Simulation summary

* the reaction C2H4* → CH2CH* + H* on Sc/Si-terminated ScSi(010) (axes c < a < b): RPBE//rev-vdW-DF2 (remark: not checked against measurements) reaction energy at infinite separation of the adsorbed species 0.10 eV
* near-interface O dangling bond back-bonded to two Al for amorphous Al$_{2}$O$_{3}$ on monolayer WSe$_{2}$, a-Al$_{2}$O$_{3}$ side of interface 1, d = 1.5 Å: HSE06+D3(BJ) (remark: one site in one model; shallow levels aren't counted; a metastable neutral radical may be missing) equilibrium defect charge for any Fermi-level position within the band gap of monolayer WSe$_{2}$ -1 e
* amorphous Ta2O5 with 4.7 OH per nm², bis(ethylcyclopentadienyl)ruthenium adsorbed, 1.27 nm² cell: r²SCAN+rVV10 (remark: not checked against measurements; one patch of a glass that a learned potential made; the slab has a lower form) adsorption energy of the intact molecule, negative when bound -1.41 eV
* InGaZnO4 (P2/m), Si on Ga's site next to a vacancy of Zn, Ga and Zn ordered in rows, charge -1, C1 symmetry: HSE06 at r²SCAN's lattice average Si–O bond length over 4 bonds to the defect Si 1.651 angstrom
* CuAl (C2/m), (001) surface, outer planes as cut: Cu/Cu/Al/AlCu at depths of 0.0/0.1/1.3/1.4 Å, axes: 12.1 × 4.1 × 6.9 Å: r²SCAN+rVV10//rev-vdW-DF2 (remark: not checked against measurements) work function 4.81 eV
* the reaction AlCl2F* → AlCl2* + F* on Al-terminated Al3Ti(110): rev-vdW-DF2 length of the breaking Al-F bond in the transition state 3.10 angstrom, absolute value of the transition-state imaginary frequency, frozen slab 118 1/cm, net charge on the adsorbate at the saddle point (Bader partitioning) -1.61 e, ZPE correction to the forward barrier -0.02 eV
* OOH/Cu(111) adsorption system: r²SCAN+rVV10//rev-vdW-DF2 (remark: the same calculation in rev-vdW-DF2 missed its lab check) E$_{f}$ (vs. H$_{2}$O(g), H$_{2}$(g)) 3.08 eV
* Ti + Re system (two neutral atoms in free space), pair energy minus the sum of the isolated-atom energies, lowest state found: scalar-relativistic PBE0 (remark: not checked against measurements) interaction energy ΔE$_{int}$ at 0.3 Å 9242.9 eV, interaction energy ΔE$_{int}$ at 0.35 Å 6171.6 eV, interaction energy ΔE$_{int}$ at 0.4 Å 4216.0 eV, interaction energy ΔE$_{int}$ at 0.45 Å 2944.8 eV, interaction energy ΔE$_{int}$ at 0.5 Å 2110.1 eV, interaction energy ΔE$_{int}$ at 0.6 Å 1152.9 eV
* gaseous MoO2Cl(OH)⁺, doublet, cation of: chloro(hydroxo)dioxomolybdenum: ωB97X-D3(BJ) minimum Hirshfeld spin population on a terminal O atom bonded to the central Mo 0.21, maximum spin population from Hirshfeld analysis on one lone oxygen atom attached to the central molybdenum atom 0.90, integrated spin density on the Cl atom (Hirshfeld partitioning) -0.01, spin population (Hirshfeld) of the hydroxido ligand -0.01
* jacutingaite (Pt$_{2}$HgSe$_{3}$), after r2SCAN structural relaxation: HSE06 + Boltzmann transport with a constant mean free path (remark: not checked against measurements; this method found a gap on its coarse mesh, which may be false) transverse orbital magnetoresistance Δρ/ρ at Bλ = 100 T nm (averaged over three axes) 10 %, transverse orbital magnetoresistance Δρ/ρ at Bλ = 1000 T nm (averaged over three axes) 310 %, longitudinal orbital magnetoresistance Δρ/ρ at Bℓ = 100 T nm, averaged over three axes 3.9 %, longitudinal orbital magnetoresistance Δρ/ρ at Bℓ = 1000 T nm, averaged over three axes 38 %
* gas-phase DEA reaction ScH$_{3}$ + e⁻ → ScH$_{2}$⁻ + H: B2GP-PLYP-D3(BJ)//ωB97X-D3(BJ) (remark: not checked against measurements) 0 K thermochemical threshold energy 2.30 eV
* the gas-phase dissociative electron attachment e⁻ + AlMe(hfac) → AlMe + hfac⁻, hfac: hexafluoroacetylacetonato: PBE0-D3(BJ)//ωB97X-D3(BJ) (remark: not checked against measurements) 0 K thermochemical threshold energy 1.32 eV
* Ba-substituted perovskite SrTiO$_{3}$ (1 Ba on Sr sites per 4 formula units), (001) film at -3% biaxial strain, space group Cmm2: r²SCAN+rVV10 (remark: not checked against measurements; for one orientation of the dopants) largest deviation of O from its ideal lattice site 0.17 angstrom
* one Nb atom on free-standing graphene with a divacancy, at the transition state for passing through: r²SCAN+rVV10 out-of-plane distance from the center plane of the sheet 0.17 angstrom, q$_{Bader}$(Nb) 1.85 e, Hirshfeld-partitioned spin magnetization on Nb 0.88 Bohr magnetons, net spin moment 1 Bohr magnetons, minimum Nb–C distance 1.97 angstrom, deformation energy, E$_{def}$, of the 2D sheet 3.88 eV
* CH$_{3}$CH(ads) → CH$_{3}$C(ads) + H(ads) on the Ir(111) surface: rev-vdW-DF2 (remark: this method missed its lab check; the saddle is mainly another motion than the bond's breaking) barrier height from the adsorbed reactant to the transition state 0.02 eV
* aqueous-phase Si–H bond breaking induced by HF$_{2}$⁻ in the Si(GeH$_{3}$)$_{2}$F–H cluster representing SiGe, explicit solvation by 3 further H2O, 1 mol dm⁻³ etchant, by an associative mechanism: r²SCAN-D4/SMD//B3LYP-D4 (remark: this method missed its lab check) reactant-complex free energy at 25 °C, referenced to the free reactants 22.7 kJ mol⁻¹, G(first intermediate, adduct) − G(separated reactants) at 25 °C 14.0 kJ mol⁻¹, ΔG(TS2, Si–F formation + H transfer) vs. separated reactants at 25 °C 43.1 kJ mol⁻¹, free energy of intermediate 2 (an adduct) with respect to the isolated reactants at 25 °C 35.6 kJ mol⁻¹, Gibbs energy of the third transition state relative to the separated reactants (Si-H breaks and H transfer, 25 °C) 34.3 kJ/mol, Gibbs free energy change from the separated reactants to the product complex at 25 °C -87.2 kJ mol⁻¹